First-principles data

1. AlBC (space group P-6m2, no. 187): r²SCAN reflectance at a wavelength of 450 nm 58 %, reflectance at a wavelength of 550 nm 53 %, reflectance at a wavelength of 633 nm 53 %, reflectance at a wavelength of 650 nm 53 %
2. Sn3Bi (space group Immm, no. 71): r2SCAN+rVV10 reflectance at a wavelength of 450 nm 87 %, reflectance at a wavelength of 550 nm 82 %, reflectance at a wavelength of 633 nm 85 %, reflectance at a wavelength of 650 nm 85 %
3. Fe4CuZn4 (space group I4/mmm, no. 139): r²SCAN reflectance at a wavelength of 450 nm 47 %, reflectance at a wavelength of 550 nm 55 %, reflectance at a wavelength of 633 nm 59 %, reflectance at a wavelength of 650 nm 60 %
4. Zr5Ti4Ir4 (space group I4/m): r²SCAN reflectance at a wavelength of 450 nm 45 %, reflectance at a wavelength of 550 nm 51 %, reflectance at a wavelength of 633 nm 53 %, reflectance at a wavelength of 650 nm 53 %
5. Ti6CrIr5 (space group Cmmm, no. 65): r²SCAN reflectance at a wavelength of 450 nm 53 %, reflectance at a wavelength of 550 nm 59 %, reflectance at a wavelength of 633 nm 59 %, reflectance at a wavelength of 650 nm 58 %
6. NbNiGa (space group P63/mmc, no. 194): r²SCAN reflectance at a wavelength of 450 nm 53 %, reflectance at a wavelength of 550 nm 52 %, reflectance at a wavelength of 633 nm 57 %, reflectance at a wavelength of 650 nm 58 %
7. La2Pd9Bi (space group P4/mmm): r²SCAN reflectance at a wavelength of 450 nm 52 %, reflectance at a wavelength of 550 nm 50 %, reflectance at a wavelength of 633 nm 49 %, reflectance at a wavelength of 650 nm 48 %
8. Cu5Al (space group Cmmm): r²SCAN reflectance at a wavelength of 450 nm 40 %, reflectance at a wavelength of 550 nm 67 %, reflectance at a wavelength of 633 nm 88 %, reflectance at a wavelength of 650 nm 90 %
9. Ba2PdPt (space group P21/m, no. 11): r²SCAN reflectance at a wavelength of 450 nm 40 %, reflectance at a wavelength of 550 nm 43 %, reflectance at a wavelength of 633 nm 40 %, reflectance at a wavelength of 650 nm 40 %
10. Ba8Pd3Pt (space group R-3m): r2SCAN+rVV10 reflectance at a wavelength of 450 nm 33 %, reflectance at a wavelength of 550 nm 46 %, reflectance at a wavelength of 633 nm 44 %, reflectance at a wavelength of 650 nm 44 %
11. NbNi6Sb (space group Pmm2): r²SCAN reflectance at a wavelength of 450 nm 59 %, reflectance at a wavelength of 550 nm 59 %, reflectance at a wavelength of 633 nm 58 %, reflectance at a wavelength of 650 nm 58 %
12. Ca3Cu8Ga3 (space group C2/m, no. 12): r²SCAN reflectance at a wavelength of 450 nm 58 %, reflectance at a wavelength of 550 nm 64 %, reflectance at a wavelength of 633 nm 67 %, reflectance at a wavelength of 650 nm 68 %
13. Ca3Ga2Sn2 (space group Immm): r²SCAN reflectance at a wavelength of 450 nm 51 %, reflectance at a wavelength of 550 nm 46 %, reflectance at a wavelength of 633 nm 44 %, reflectance at a wavelength of 650 nm 43 %
14. Mg4Pd3As (space group R-3m, no. 166): r²SCAN reflectance at a wavelength of 450 nm 58 %, reflectance at a wavelength of 550 nm 63 %, reflectance at a wavelength of 633 nm 65 %, reflectance at a wavelength of 650 nm 65 %
15. Rh2Zn5Ga (space group Pbam): r²SCAN reflectance at a wavelength of 450 nm 40 %, reflectance at a wavelength of 550 nm 42 %, reflectance at a wavelength of 633 nm 57 %, reflectance at a wavelength of 650 nm 60 %
16. ZrRh6Zn5 (space group Cmmm): r²SCAN reflectance at a wavelength of 450 nm 50 %, reflectance at a wavelength of 550 nm 51 %, reflectance at a wavelength of 633 nm 51 %, reflectance at a wavelength of 650 nm 52 %